Simulation summary

Calculations on an isolated Al₂O₃(010) slab of 9 cation layers built from the θ phase (C2/m) (bare slab, Miller indices for a 11.8 × 2.9 × 5.6 Å cell) with LDA on r2SCAN+rVV10 geometries (remark: not checked against measurements) yield a surface energy (mean of both faces) of 2.02 J m⁻² and an energy relative to the bulk α (corundum, R3̄c) phase of 575.4 meV per cation.

Calculations on a free-standing 2.35 nm thick (112) film of Al3Hf (space group I4/mmm) (D022 structure, 10 atomic layers) with r²SCAN (remark: not checked against measurements) yield a formation energy per atom relative to the parent bulk crystal at 0 K of 0.148 eV atom⁻¹ and a surface excess energy based on nominal area at 0 K of 1.64 J m⁻².

Calculations on cleavage through a sheet of Pb on Rh sites in the (111) plane of Rh (space group Fm-3m) (4.0 Pb per nm² or 1 per 4 primitive cells of the plane, neutral cell, cut between atomic planes 2.19 Å apart) with r²SCAN (remark: not checked against measurements; r2SCAN probably overstates the clean faces' magnetism) yield a relaxed W_sep (total for the two surfaces) of 3.09 J m⁻².

Calculations on Cd at the Sn position in rutile SnO₂ (space group No. 136) (charge +1, spin 3/2, about C1 symmetry, nucleus: Sn with 6 O at 2.06 to 2.07 Å, 3.92 Å from the atom with the most spin, mean of 2 alike) with r2SCAN on HSE06 geometries yield a Voronoi atomic spin population ρ of -0.002 electrons.

Calculations on one impact of a neutral 5 eV F atom on Si(100)-(2×1) surface with all dimers doubly occupied by F (one per dimer atom) (along the normal, straight-in line passing 1.31 Å from Si (z = −2.5 Å) and 0.63 Å from Si (z = −3.9 Å), z from the top, slab at 0 K, depth convention positive below the host's highest atom) with r2SCAN molecular dynamics (remark: one trajectory, not a mean) yield a projectile kinetic energy at 1.2 fs of 5.24 eV, a projectile kinetic energy at 9.9 fs of 5.26 eV, a projectile kinetic energy at 18.5 fs of 5.28 eV, a projectile kinetic energy at 27 fs of 5.40 eV, a projectile kinetic energy at 35.4 fs of 5.92 eV and a projectile kinetic energy at 43.3 fs of 6.83 eV.

With r2SCAN ΔSCF, we obtain for a metal with a share of the trapped electrons at an O vacancy holding one H (charge -1; with two electrons trapped on metals) in amorphous indium gallium zinc oxide with an atomic ratio of In:Ga:Zn = 5:1:3 (remark: not checked against measurements; a learned potential made the glass; without the cell's charged background, about 0.2 eV higher per unit of positive charge; most sites may ionize in a larger cell; most sites are probably less stable than at charge +1) an In 3d core-level shift (CLS) averaged over the 20 sites with 4 O as bonded neighbours and referenced to the mean In binding energy in the defect-free film of -0.31 eV and an In 3d core-level shift (CLS) averaged over the 6 sites with 5 O as bonded neighbours and referenced to the mean In binding energy in the defect-free film of -0.44 eV.

With DD-PBE0 on HSE06 geometries, we obtain for a pair made of Si at the Ga position and C at the O position in β-Ga₂O₃ (charge 0, spin 1/2, on the Ga site with 4 O at a mean 1.84 Å and the O site with 3 Ga at a mean 1.87 Å, about C1 symmetry, nucleus: C with 1 Si at 1.77 Å and 2 Ga at 1.89 to 1.94 Å, part of the defect and with the most spin) an isotropic ¹³C hyperfine coupling constant of 77.0 MHz, a ¹³C anisotropic hyperfine parameter b (A∥ = a + 2b) of 69.6 MHz and a Voronoi atomic spin population ρ of 0.800 electrons.

With ωB97M-V/SMD//B3LYP-D4, we obtain for the aqueous cleavage of the Si-N bond of the silicon oxynitride cluster model Si(OSiH₃)(NH₂)₂-NHSiH₃ by OH⁻ with N(CH₃)₄⁺ (3 extra explicit H2O, [preassociated etchant] = 1 M, associative mechanism) (remark: this method missed its lab check; probably overstates the barrier, as another protonated group would leave first; ωB97M-V's Si-N barriers are far below those from measured etch rates) a gas-phase electronic contribution to the activation free energy at 25 °C of 112.9 kJ/mol, an implicit solvation contribution to the free energy barrier at 25 °C of -53.9 kJ/mol, a ZPE contribution to ΔG‡ at 25 °C of -4.7 kJ/mol, a thermal enthalpy term in the activation free energy at 25 °C of -0.8 kJ/mol and an entropic barrier −TΔS‡ at 25 °C of 3.4 kJ/mol.